Computed values

| Crystal | Space group | Functional | Anisotropic Migdal–Eliashberg critical temperature T$_c$ calculated with r²SCAN [K] |
|---|---|---|---|
| SrZnAl$_3$ | I4mm | anisotropic Eliashberg theory in r2SCAN | 0.0 |